{"compound": "Ca2Al3O5(OH)3", "space_group": "Cmce", "method": "r²SCAN+SOC", "valence-band spin-splitting energy [meV]": 0.00, "linear spin-splitting coefficient for holes [eV Å]": 0.00, "energy separation of the spin-split conduction bands [meV]": 0.00, "CB spin-splitting coefficient α [eV Å]": 0.00}
{"compound": "BaY2PdO5", "space_group": "P4/mbm", "method": "r²SCAN+SOC", "valence-band spin-splitting energy [meV]": 0.00, "linear spin-splitting coefficient for holes [eV Å]": 0.00, "energy separation of the spin-split conduction bands [meV]": 0.00, "CB spin-splitting coefficient α [eV Å]": 0.00}
{"compound": "Th2SbON", "space_group": "I-4m2", "method": "r²SCAN+SOC", "valence-band spin-splitting energy [meV]": 0.00, "energy separation of the spin-split conduction bands [meV]": 0.00}
{"compound": "Ba3Ti2O7 (barium titanium oxide)", "space_group": "I4/mmm", "method": "r²SCAN+SOC", "valence-band spin-splitting energy [meV]": 0.00, "linear spin-splitting coefficient for holes [eV Å]": 0.00, "energy separation of the spin-split conduction bands [meV]": 0.00, "CB spin-splitting coefficient α [eV Å]": 0.00}
{"compound": "BaScO2F", "space_group": "P4/mmm", "method": "r²SCAN+SOC", "valence-band spin-splitting energy [meV]": 0.00, "linear spin-splitting coefficient for holes [eV Å]": 0.00, "energy separation of the spin-split conduction bands [meV]": 0.00, "CB spin-splitting coefficient α [eV Å]": 0.00}
{"compound": "HfHCl3", "space_group": "Ima2", "method": "r²SCAN+SOC", "valence-band spin-splitting energy [meV]": 3, "energy separation of the spin-split conduction bands [meV]": 2}
{"compound": "ZrSnO4 (zirconium tin oxide)", "space_group": "I-4m2", "method": "r²SCAN+SOC", "valence-band spin-splitting energy [meV]": 9, "energy separation of the spin-split conduction bands [meV]": 0.00}
{"compound": "Ca3CdON2", "space_group": "P4/mmm", "method": "r²SCAN+SOC", "valence-band spin-splitting energy [meV]": 0.00, "linear spin-splitting coefficient for holes [eV Å]": 0.00, "energy separation of the spin-split conduction bands [meV]": 0.00, "CB spin-splitting coefficient α [eV Å]": 0.00}
{"compound": "K6HBr3Cl2", "space_group": "C2/m", "method": "r²SCAN+SOC", "valence-band spin-splitting energy [meV]": 0.00, "linear spin-splitting coefficient for holes [eV Å]": 0.00, "energy separation of the spin-split conduction bands [meV]": 0.00, "CB spin-splitting coefficient α [eV Å]": 0.00}
{"compound": "KInTi2O6", "space_group": "C2/c", "method": "r²SCAN+SOC", "valence-band spin-splitting energy [meV]": 0.00, "linear spin-splitting coefficient for holes [eV Å]": 0.00, "energy separation of the spin-split conduction bands [meV]": 0.00, "CB spin-splitting coefficient α [eV Å]": 0.00}
{"compound": "Cs2ScF5 (cesium scandium fluoride)", "space_group": "P4/mmm", "method": "r²SCAN+SOC", "valence-band spin-splitting energy [meV]": 0.00, "linear spin-splitting coefficient for holes [eV Å]": 0.00, "energy separation of the spin-split conduction bands [meV]": 0.00, "CB spin-splitting coefficient α [eV Å]": 0.00}
{"compound": "C4H4O4Br2", "space_group": "C2/c", "method": "r²SCAN+SOC", "valence-band spin-splitting energy [meV]": 0.00, "linear spin-splitting coefficient for holes [eV Å]": 0.00, "energy separation of the spin-split conduction bands [meV]": 0.00, "CB spin-splitting coefficient α [eV Å]": 0.00}
{"compound": "C8H4Br6", "space_group": "P21/c", "method": "r²SCAN+SOC", "valence-band spin-splitting energy [meV]": 0.00, "linear spin-splitting coefficient for holes [eV Å]": 0.00, "energy separation of the spin-split conduction bands [meV]": 0.00, "CB spin-splitting coefficient α [eV Å]": 0.00}
{"compound": "La2TiS5 (lanthanum titanium sulfide)", "space_group": "Pnma", "method": "r²SCAN+SOC", "valence-band spin-splitting energy [meV]": 0.00, "linear spin-splitting coefficient for holes [eV Å]": 0.00, "energy separation of the spin-split conduction bands [meV]": 0.00, "CB spin-splitting coefficient α [eV Å]": 0.00}
{"compound": "Na2HgZrSe4 (sodium mercury zirconium selenide)", "space_group": "P2/m", "method": "r²SCAN+SOC", "valence-band spin-splitting energy [meV]": 0.00, "linear spin-splitting coefficient for holes [eV Å]": 0.00, "energy separation of the spin-split conduction bands [meV]": 0.00, "CB spin-splitting coefficient α [eV Å]": 0.00}
{"compound": "C8H16CaO9P2", "space_group": "C2/c", "method": "r²SCAN+SOC", "valence-band spin-splitting energy [meV]": 0.00, "linear spin-splitting coefficient for holes [eV Å]": 0.00, "energy separation of the spin-split conduction bands [meV]": 0.00, "CB spin-splitting coefficient α [eV Å]": 0.00}